Computed values

The band of the antisymmetric C-H stretch of CH3 bonded to C (2 modes per cell) at the reacting site after the step (O)2Hf(NEtMe)2* + H2O → (O)2Hf(NEtMe)(OH)* + HNEtMe (earlier: Hf(NEtMe)4 binds at O-H and loses NEtMe as HNEtMe, then the grafted group loses NEtMe as HNEtMe to another O-H) on a-SiO₂ (4.1 OH/nm²) (1.5 nm² cell) was studied in rev-vdW-DF2 (remark: such values missed their lab check in r2SCAN+rVV10; one small patch, and a learned potential made the glass; the product may have lower forms), where its harmonic wavenumber (intensity-weighted mean) equals 3014 cm-1.